{"formula": "SrPbAsBr", "sg": "Pmm2", "xc": "PBE+D3(BJ)", "remark": "without LO-TO splitting", "highest phonon wavenumber at q = 0 (without LO–TO splitting) [cm⁻¹]": 180}